Calculated properties

formula, symmetry, measured, functional, result
ZrTiGeO6, P312, -, r²SCAN, ε_∞ 5.11; lowest optical phonon frequency 100 cm-1; highest Γ-point phonon frequency including LO–TO splitting 773 cm-1; refractive index for light polarised along the slowest principal axis 2.29; max. principal BEC of Zr 7.03 e
ScOBr, Pmmn, -, r²SCAN, ε_∞ 3.67; frequency of the lowest Γ-point optical mode 43 cm-1; highest Γ-point phonon frequency including LO–TO splitting 628 cm-1; average frequency ω_avg of the polar lattice vibrations 171 cm-1
O18Pr4Rh5Sc3, P21, -, r²SCAN, ε_∞ 7.91; lowest optical phonon frequency 36 cm-1; highest Γ-point phonon frequency including LO–TO splitting 722 cm-1; refractive index for light polarised along the slowest principal axis 2.93; max. principal BEC of Sc 6.12 e
F3OTa, Imm2, -, r²SCAN, ε_∞ 3.19
KS2Sb, C2/c, -, r²SCAN, ε_∞ 5.07; frequency of the lowest Γ-point optical mode 50 cm-1; highest Γ-point phonon frequency including LO–TO splitting 348 cm-1
CsO3Sb, R-3, -, r²SCAN, ε_∞ 2.99; frequency of the lowest Γ-point optical mode 79 cm-1; highest Γ-point phonon frequency including LO–TO splitting 657 cm-1
P4RuSi4, P1, -, r²SCAN, ε_∞ 13.48
Li5BaF7, P31c, -, r²SCAN, ε_∞ 2.13; frequency of the lowest Γ-point optical mode 45 cm-1; highest Γ-point phonon frequency including LO–TO splitting 669 cm-1; average frequency ω_avg of the polar lattice vibrations 84 cm-1
cotunnite F2Sr, -, "F2Sr (Fm-3m): electronic permittivity 2.08 (square of refractive index, labelled sodium D line)", HSE06, ε_∞ 2.23; lowest optical phonon frequency 54 cm-1; maximum vibrational wavenumber 414 cm-1
Bi2(CO3)2(SO4), P-421m, -, r²SCAN, ε_∞ 3.00; frequency of the lowest Γ-point optical mode 19 cm-1; highest Γ-point phonon frequency including LO–TO splitting 1564 cm-1
CaF4Pb, Fd-3m, -, HSE06, ε_∞ 2.59; frequency of the lowest Γ-point optical mode 44 cm-1; highest Γ-point phonon frequency including LO–TO splitting 396 cm-1
VO2F, Cc, -, r²SCAN, ε_∞ 4.37
Be2F5Rb, P321, -, r²SCAN, ε_∞ 1.85
BrCl3Cs2Ge, Aem2, -, r²SCAN, ε_∞ 3.72
AgLi2Sb, F-43m, -, r²SCAN, ε_∞ 15.25
AlWO4, C2/m, -, r²SCAN, ε_∞ 5.28; frequency of the lowest Γ-point optical mode 158 cm-1; highest Γ-point phonon frequency including LO–TO splitting 898 cm-1